Simulation summary

| crystal | case | theory | remark | stable charge with the Fermi level at the VBM of amorphous HfO2 [e] | stable charge with the Fermi level at the CBM of amorphous HfO2 [e] |
|---|---|---|---|---|---|
| an O vacancy with added F near the interface of amorphous HfO2 on amorphous SiO2 | 2.7 Å into the amorphous HfO2 from interface 1 | TASK | one site in one model; shallow levels aren't counted; includes a wider rearrangement of the stack | 1 | -1 |